| Formula | Case | Functional | Remark | Result |
|---|---|---|---|---|
| Ge(111), with one Br on each top Ge atom | etch step (*Ge)3GeBr + NH3(g) → (*Ge)3Ge(NH2) + HBr(g) (NH3 replacing Br), 1.25 nm² cell | HSE06-D3(BJ)//r2SCAN+rVV10 | not checked against measurements | adsorption energy before reaction (negative if bound) -0.15 eV |
| H-saturated Si(100)-2×1 (two H per dimer, one on each Si) | reaction Si-H* + GaMe3 → Si-Me* + GaHMe2 (ligand's swap with surface hydrogen), 1.18 nm² cell | RPBE//r2SCAN+rVV10 | not checked against measurements | adsorption energy before reaction (negative if bound) 0.26 eV; reaction energy (from the separated reactants to the separated products) 0.01 eV; reaction energy (from the separated reactants to the separated products, at the best site found) -0.03 eV; reaction energy (from the separated reactants to the adsorbed products, before desorption) 0.58 eV; desorption energy of the gaseous product -0.57 eV |
| α-cristobalite SiO2(101) surface with 4.9 single silanol groups/nm² | reaction Al-O-H* + AlMe3 → Al-O-AlMe2* + CH4 (next cycle's ligand exchange; following O-H* + AlMe3 → O-AlMe2* + CH4 and then O-AlMe2* + H2O → O-AlMe(OH)* + CH4 and then O-AlMe(OH)* + H2O → O-Al(OH)2* + CH4; the grafted Al is bonded to one O and one OH of the surface), 1.63 nm² cell | r2SCAN+rVV10 | not checked against measurements; the reference surface relaxed to a lower form; the starting fragment isn't quite the equation's | adsorption energy before reaction (negative if bound) -1.63 eV; reaction energy (from the separated reactants to the separated products) -1.52 eV; reaction energy (from the separated reactants to the separated products, at the best site found) -1.92 eV; reaction energy (from the separated reactants to the adsorbed products, before desorption) -1.78 eV; desorption energy of the gaseous product 0.26 eV |
| amorphous Si3N4 surface terminated with 4.3 NH2 and 4.3 NH per nm² | etch step (*N)Si(OH)3 + H2O(g) → *NH + Si(OH)4(g) (H2O breaking the last Si-N back bond; once the site has reacted with 2 H2O), at the Si that starts bonded to O at 1.62, O at 1.64, O at 1.64 and N at 1.75 Å, whose 1.75 Å bond breaks, 1.16 nm² cell | HSE06-D3(BJ)//r2SCAN+rVV10 with a CCSD(T) cluster correction | not checked against measurements; one patch of a glass that a learned potential made; one site of one small amorphous model; the surface is metastable, as it has a lower form | adsorption energy before reaction (negative if bound) -0.56 eV |
| AlN(0001)-2x2 (clean, with Al adatoms) | reaction NH2N(CH3)2(g) → NH2* + N(CH3)2* (dissociative adsorption; NH2 goes to the Al rest atom and N(CH3)2 to the Al adatom) at an adatom and the nearest rest atom (bare Al and bare Al), 1.00 nm² cell | rev-vdW-DF2//r2SCAN+rVV10 | not checked against measurements | adsorption energy before reaction (negative if bound) -1.66 eV; reaction energy (from the separated reactants to the product) -4.38 eV |
| Si0.5Ge0.5(100)-(2×1), with one Cl on each dimer atom | etch step (*Ge)(*Si)SiCl2 + HCl(g) → (*Ge)SiCl3 + *SiH (HCl breaking the Si-Si back bond; once the site has reacted with 1 HCl), 1.22 nm² cell | RPBE//r2SCAN+rVV10 | not checked against measurements; includes the strain of a crowded layer; one random arrangement of the alloy | adsorption energy before reaction (negative if bound) 0.08 eV |
| otherwise clean (001) surface of InAs in the β2(2×4) structure | reaction AsH3(g) + CH3* → AsH2* + CH4(g) (exchange with a surface group; the molecule's H atom bonds to the surface group's C atom, and the rest of the molecule stays on the surface) at a surface In atom at the trench's edge, a neighbouring As bears H, 2.96 nm² cell | RPBE//r2SCAN+rVV10 | not checked against measurements | adsorption energy before reaction (negative if bound) 0.03 eV; reaction energy (from the separated reactants to the separated products) -0.62 eV; reaction energy (from the separated reactants to the separated products, at the best site found) -1.03 eV; reaction energy (from the separated reactants to the adsorbed products, before desorption) -0.47 eV; desorption energy of the gaseous product -0.14 eV |